{"compound": "wurtzite GaN with Mg on 8.33% of the cation sites and Sn on 8.33% of the cation sites", "system": "stress-free, one quasi-random Ga40Mg4Sn4N48 cell, uniform polarization reversal through the layered hexagonal structure", "method": "r²SCAN", "remark": "not checked against measurements", "transition-state energy for polarization switching, relative to the initial polar state [meV per formula unit]": 407.7, "E_reversed − E_initial (dopants fixed in place) [meV per formula unit]": 1.5, "spontaneous polarization Ps (half the switched charge along c) [μC cm⁻²]": 129.1}
{"compound": "amorphous In-Ga-Zn oxide (In:Ga:Zn = 2:3:1)", "system": "O atom (bonded to 2 In and 1 Ga; 2.52 Å from the defect) at an O vacancy (charge +2; the missing O was bonded to 2 In and 2 Ga; nearest metals Ga at 2.1 Å, In at 2.3 Å, Ga at 2.4 Å, In at 2.7 Å and Ga at 3.3 Å)", "method": "r²SCAN", "remark": "not checked against measurements; a learned potential made the glass; without the cell's charged background, about 0.2 eV higher per unit of positive charge; with the core hole its sign may differ", "initial-state O 1s core-level binding energy shift relative to the O average in the defect-free film [eV]": 0.21, "initial-state O 1s core-level shift (CLS) from the same atom's binding energy in the pristine structure [eV]": 0.59}
{"compound": "CoSi2", "space_group": "Fm-3m", "system": "interstitial Fe", "method": "r²SCAN", "partial charge on iron from Bader analysis [e]": -0.09, "local magnetic moment on Fe [μ_B]": 0, "relaxation volume ΔV_rel [Å3]": 2.6, "shortest iron-silicon distance [angstrom]": 2.39, "shortest iron-cobalt distance [angstrom]": 2.60}
{"compound": "ZrSiO₄ with an amorphous structure", "system": "one H2O molecule, at one cell's bottleneck, in a ring of 4 Zr, 3 Si and 7 O atoms, centred 1.6 Å from the nearest atom of the undisturbed glass, closest contact H to O 1.71 Å", "method": "transition-state theory on r²SCAN+rVV10", "remark": "not checked against measurements; a learned potential made the glass; may hold only below about 10^-7 Pa; for the intact gas, which may also react with the glass; uncertain by an order of magnitude or more; a real film may be far more permeable", "log10 permeability coefficient (mol m⁻¹ s⁻¹ Pa⁻¹) for that cell at 25 °C, dilute gas": -25.3}
{"compound": "bare Rh(111) surface", "system": "ordered monolayer of the phosphonic acid C8H19O3P (R-PO(OH)2 → RPO3* + H2, R = octyl)", "method": "rev-vdW-DF2", "remark": "this kind of calculation missed its lab check", "coverage Γ of lowest E per molecule (tested at 3.22, 4.02 and 4.6) [molecules/nm²]": 4.02}
{"compound": "4H-SiC", "system": "Ti_Si–Cᵢ complex, 4H polytype, charge -1, spin 1/2, on the quasi-cubic site of Si, about Cs symmetry, nucleus: C with 1 C at 1.38 Å, 2 Si at 1.80 to 1.81 Å and 1 Ti at 2.08 Å, 1.38 Å from the atom with the most spin", "method": "HSE06", "¹³C isotropic hyperfine parameter a_iso [MHz]": -16.1, "anisotropic ¹³C HFC A_aniso (A∥ = A_iso + 2A_aniso) [MHz]": 7.85, "site spin magnetisation (Voronoi-cell integration) [electrons]": 0.068, "atomic s spin population ρs (PAW sphere) [electrons]": -0.001, "integrated p spin density inside the atomic PAW sphere [electrons]": 0.028}
{"compound": "gaseous GaMePh", "system": "name: methyl(phenyl)gallium", "method": "binary-encounter-Bethe (BEB) theory on G0W0 levels//ωB97X-D3(BJ)", "remark": "this method missed its lab check", "maximum total electron-impact ionization cross section [Å²]": 21.1}
{"compound": "OH⁻/N(CH₃)₄⁺ etching of the Ge-H bond of the Ge(SiH₃)₃-H cluster (model for SiGe) in water", "system": "3 more waters included explicitly, 1 mol dm⁻³ etchant with its components already associated, proceeds directly with no adduct", "method": "LC-ωPBE-D3(BJ)/SMD//B3LYP-D4", "remark": "this method missed its lab check; no saddle was found, so a constrained structure stands in for it", "free energy of TS1 (forming Ge-O, breaking Ge-H) relative to isolated reactants at 25 °C [kJ mol⁻¹]": 126.5}
{"compound": "AlGaSb₂", "space_group": "P4̄m2", "system": "Ru_Al, alloy with ordered site occupancies", "method": "r²SCAN+rVV10", "remark": "this charge state isn't settled", "QTAIM charge of the Ru atom with the defect in the -1 charge state [e]": -0.28}
{"compound": "AlRh", "space_group": "Pm3̄m", "system": "copper diffusion by exchange with a vacancy, substituting for Al, as a complex with a vacant Al site", "method": "PBEsol on r²SCAN geometries", "remark": "not checked against measurements; activation energies built on it missed their lab check", "migration energy for three-dimensional diffusion [eV]": 2.39, "highest saddle-point energy for solute jumps, relative to the most stable solute–vacancy pair [eV]": 2.39}
{"compound": "diamond cubic Si", "space_group": "Fd-3m", "system": "interstitial Be, charge +1, spin 1/2, about D3d symmetry, nucleus: Si with 4 Si at 2.35 to 2.36 Å, 5.25 Å from the atom with the most spin, mean of 6 alike", "method": "DD-PBE0 on HSE06 geometries", "site spin magnetisation (Voronoi-cell integration) [electrons]": 0.005}
{"compound": "α-Al₂O₃", "system": "Au_Al, charge +1, spin 1/2, about C1 symmetry, nucleus: Au with 6 O at 1.97 to 2.16 Å, part of the defect and with the most spin", "method": "HSE06", "site spin magnetisation (Voronoi-cell integration) [electrons]": 0.408, "atomic s spin population ρs (PAW sphere) [electrons]": -0.007, "integrated p spin density inside the atomic PAW sphere [electrons]": -0.013, "atomic d spin population ρd (PAW sphere) [electrons]": 0.413}
{"compound": "α-cristobalite SiO2(101) with 4.9 single silanols per nm²", "system": "reaction O-GaMe2* + O3 → O-GaMe(OOOMe)* (oxidant's insertion; following O-H* + GaMe3 → O-GaMe2* + CH4; the grafted Ga is bonded to one O and one OH of the surface), 1.63 nm² cell", "method": "rev-vdW-DF2//r²SCAN+rVV10", "remark": "not checked against measurements; a higher saddle may lie on the way; a lower path may exist; its electronic state is in doubt; one determinant describes ozone poorly; the saddle covers only a later part of the step; the saddle covers only part of the step; the saddle may be that of another motion", "reverse barrier height Eb,rev [eV]": 2.41}
{"compound": "a-GaZnO (Ga:Zn = 5:1)", "system": "O atom (bonded to 2 Ga and 2 Zn; 3.22 Å from the defect) at an O vacancy (charge +2; the missing O was bonded to 3 Ga; nearest metals Ga at 1.6 Å, Ga at 2.2 Å, Ga at 2.6 Å, Ga at 3.3 Å and Ga at 3.4 Å)", "method": "r²SCAN", "remark": "not checked against measurements; a learned potential made the glass; includes a lasting rearrangement of the glass; without the cell's charged background, about 0.2 eV higher per unit of positive charge; with the core hole its sign may differ", "initial-state O 1s core-level binding energy shift relative to the O average in the defect-free film [eV]": 0.35, "initial-state O 1s core-level shift (CLS) from the same atom's binding energy in the pristine structure [eV]": -0.01}
{"compound": "gaseous ZrH(vinyl)2", "system": "name: hydridodivinylzirconium", "method": "ωB97M-V//ωB97X-D3(BJ)", "remark": "not checked against measurements", "IE_ad [eV]": 6.18}
{"compound": "antipolar orthorhombic (Pbca) ZrO₂ co-doped with 6.25 cat.% Sc and 3.12 cat.% Mo", "system": "0 GPa, Zr₂₉Sc₂MoO₆₄ quasirandom supercell, single configuration", "method": "r²SCAN+rVV10", "cell volume per cation [Å3]": 33.43}
{"compound": "hydroxylated hexagonal La₂O₃(0001) with a surface OH concentration of 10.0 × 10¹⁴ cm⁻²", "system": "reaction O-AlMe2* + H2O → O-AlMe(OH)* + CH4 (co-reactant's ligand exchange; following O-H* + AlMe3 → O-AlMe2* + CH4; the grafted Al is bonded to one O and one OH of the surface), 1.20 nm² surface cell", "method": "transition-state theory on RPBE//r²SCAN+rVV10", "remark": "r2SCAN+rVV10 missed its lab check on barriers; a higher saddle may lie on the way; the barrier may be largely the molecule's release from another site", "log10 of the rate in s⁻¹ per unoccupied site for gas-phase reactant at 1 Torr crossing the barrier at 200 °C": -6.8, "log10 of the rate in s⁻¹ per unoccupied site for gas-phase reactant at 1 Torr crossing the barrier at 300 °C": -5.3, "log10 of the rate in s⁻¹ per unoccupied site for gas-phase reactant at 1 Torr crossing the barrier at 400 °C": -4.2, "log10 of the surface reaction rate constant in s⁻¹, starting from the adsorbed state, at 100 °C": -2.2, "log10 of the surface reaction rate constant in s⁻¹, starting from the adsorbed state, at 200 °C": 1.0, "log10 of the surface reaction rate constant in s⁻¹, starting from the adsorbed state, at 300 °C": 3.1}
{"compound": "CH₃Br* → CH₃* + Br* on the Mo/Si-terminated (110) surface of tetragonal MoSi₂", "method": "r²SCAN+rVV10//rev-vdW-DF2", "remark": "not checked against measurements", "reaction energy with each species adsorbed separately [eV]": -1.19}
{"compound": "perovskite BaTiO3 with 4 Pb for Ba in 8 formula units", "system": "one quasi-random cell, stress-free, space group P42mc, pseudocubic axes a ≤ b ≤ c, single domain at 0 K and fixed strain", "method": "r²SCAN+rVV10 with PBEsol's Born charges and ε∞", "remark": "this method missed its lab check; the cell is polar, so this may be a frozen ferroelectric's response", "average static dielectric constant": 122, "static k-value in the a direction": 169, "b-axis static dielectric constant": 169, "c-axis static dielectric constant": 26.8}
{"compound": "Ge", "space_group": "Fd3̄m", "system": "ordered alloy with As substituting for 1 of 16 Ge atoms, electrically neutral F4̄3m cell of Ge₁₅As, tensile test along [111], fully relaxed apart from the imposed strain", "method": "r²SCAN", "dilatation at 15% applied strain in tension [%]": 10.8, "dilatation at 17.5% applied strain in tension [%]": 12.8, "dilatation at 20% applied strain in tension [%]": 14.8, "dilatation at 22.5% applied strain in tension [%]": 17.8}
{"compound": "ZrCl₄ adsorbed at the bare (110) facet of GaSb", "system": "molecular adsorption, coverage 0.63 nm⁻²", "method": "rev-vdW-DF2//r²SCAN+rVV10", "remark": "the same calculation in r2SCAN+rVV10 missed its lab check", "energy of adsorption, negative when adsorption is favorable [eV]": -0.86}
{"compound": "ZrHfO₄", "space_group": "Pc", "system": "Nᵢ, net spin moment: 0 μB for charge +5, 1 μB for charge +4, metastable defect configuration for charge +4", "method": "HISS", "remark": "one charge is never the lowest (negative U); an unsure charge correction; a lower structure may be missing; the host also self-traps holes; such values missed their lab check", "vertical photoionisation energy for hole release from charge state +5 [eV]": 5.88}
{"compound": "monoclinic HfO₂", "system": "Al_Hf–Liᵢ complex, charge +1, spin 1/2, about C1 symmetry, nucleus: O with 1 Al at 1.90 Å, 1 Li at 2.08 Å and 2 Hf at 2.08 to 2.17 Å, 2.63 Å from the atom with the most spin", "method": "HSE06", "isotropic part of the ¹⁷O hyperfine tensor [MHz]": -2.38, "¹⁷O dipolar hyperfine coupling T (A∥ = a_iso + 2T) [MHz]": -2.56, "oxygen-17 quadrupole coupling constant (QCC) [MHz]": 1.54, "EFG asymmetry (Vxx − Vyy)/Vzz": 0.89, "site spin magnetisation (Voronoi-cell integration) [electrons]": 0.013, "integrated p spin density inside the atomic PAW sphere [electrons]": 0.012}
{"compound": "an O vacancy near the interface of amorphous HfO2 on amorphous Al2O3", "system": "4.1 Å into the amorphous HfO2 from interface 1, at a site bonded to 3 Hf", "method": "HSE06", "remark": "one site in one model", "total spin magnetic moment (q = +2) [μ_B]": 0.00, "d(Hf–Hf), shortest across the vacancy in the +2 charge state [angstrom]": 4.15}
{"compound": "V_O + H near the Al₂SiO₅/GaN(0001) interface", "system": "1.1 Å from the N-face GaN (0001̄) interface (interface 2) into the amorphous Al₂SiO₅", "method": "HISS", "remark": "one site in one model; a lower structure may be missing; the passivant doesn't stay bonded at the defect; includes a wider rearrangement of the stack; its depth differs with its charge; not checked against measurements", "binding energy with respect to free atomic hydrogen (positive if favorable) for a Fermi level at the GaN valence band edge [eV]": 6.05, "energy released on binding a free H atom with the Fermi level in the middle of the GaN band gap [eV]": 4.02}
{"compound": "bare Co(0001)", "system": "Cl atom (in Cl3Si; bonded to Si) of the adsorbed product of the step SiCl4 → SiCl3* + Cl*, coverage 1.19 per nm²", "method": "RPBE ΔSCF on r²SCAN+rVV10 geometries", "remark": "not checked against measurements; the product may have lower forms", "ΔBE(Cl 2p3/2) vs. Cl bonded to Si in SiCl₄(g) (adsorbate-free surface work function Φ added) [eV]": -2.92}
{"compound": "Na-doped monoclinic HfO₂ (P21/c) with Na on 6.25% of cation sites and charge-compensating vacancies on 4.69% of O sites", "system": "0 GPa, Hf₃₀Na₂O₆₁ quasirandom supercell, single configuration", "method": "LDA", "remark": "not checked against measurements", "short lattice constant of the pseudocubic cell [angstrom]": 5.064, "intermediate pseudocubic lattice constant [angstrom]": 5.132, "largest pseudocubic lattice parameter [angstrom]": 5.240}
{"compound": "free sheet of graphene", "system": "one impact of a neutral 50 eV Ar atom, θ = 0°, trajectory passing 0.76 Å from one outermost C and 0.86 Å from a second outermost C, substrate at 0 K", "method": "r²SCAN", "remark": "not checked against measurements; one trajectory, not a mean", "lasting change in total energy on going from the undisturbed target and free incident particle to the relaxed target plus any departed particles at rest [eV]": 10.64}
{"compound": "monoclinic ZrO₂", "system": "Cu_Zr, spin magnetic moments of 1 and 0 μB in charge states -2 and -3, respectively", "method": "r²SCAN", "remark": "the host also self-traps holes; such values missed their lab check", "PL FWHM (0 K, hole capture, initial charge -3) [eV]": 0.50}
{"compound": "amorphous HfO₂ film on amorphous InGaZn₄O₇", "system": "O vacancy with added N (charge +2; spin moment 1 μB; 0.6 Å into the amorphous HfO2 from the interface; nearest its centre are N at 0.0 Å, O at 1.4 Å and Ga at 2.0 Å) in a stack", "method": "PBEsol on HSE06 geometries", "remark": "atoms' shifts narrowly missed their lab check; one small model of the interface; includes a wider rearrangement of the stack", "initial-state O 1s core-level shift (CLS) in binding energy due to the defect for a single atom at 2.8 Å from its centre (highest in value of 4 inequivalent sites there) [eV]": 0.55, "defect-induced initial-state Zn 2p core-level shift for one atom 3.0 Å from the defect center [eV]": 0.29, "defect-induced initial-state Hf 4f core-level shift for one atom 3.0 Å from the defect center [eV]": 0.76, "defect-induced initial-state O 1s core-level shift for one atom 3.0 Å from the defect center [eV]": 0.31, "defect-induced initial-state O 1s core-level shift for one atom 3.1 Å from the defect center [eV]": 0.15, "defect-induced initial-state Hf 4f core-level shift for one atom 3.1 Å from the defect center [eV]": 0.36}
{"compound": "BN", "space_group": "F4̄3m", "system": "B recoil, one 51.4 eV recoil event along [1 1 0.17] in a 184-atom cell at 0 K, 4-fold coordinated by N, launched 28° from the vector to a bonded neighbour, initial line of flight passing 0.3 Å from the B atom 2.5 Å ahead", "method": "r²SCAN molecular dynamics", "t(E_pot,max) [fs]": 28.6, "PKA displacement magnitude Δr at maximum E_pot [angstrom]": 3.51, "minimum B–B pair separation r_min attained in the simulation box [angstrom]": 1.11, "minimum B–N distance reached in the cell [angstrom]": 0.96, "minimum N–N pair separation r_min attained in the simulation box [angstrom]": 1.86}
{"compound": "gaseous FeCpH(CO)2", "system": "name: dicarbonyl(cyclopentadienyl)hydridoiron", "method": "binary-encounter-Bethe (BEB) theory on G0W0 levels//ωB97X-D3(BJ)", "remark": "not checked against measurements", "total cross section for ionization by electron impact at 10 eV [Å²]": 0.389, "total cross section for ionization by electron impact at 12 eV [Å²]": 1.25, "total cross section for ionization by electron impact at 15 eV [Å²]": 2.82, "total cross section for ionization by electron impact at 20 eV [Å²]": 6.84, "total cross section for ionization by electron impact at 30 eV [Å²]": 13.4, "total cross section for ionization by electron impact at 50 eV [Å²]": 19.5}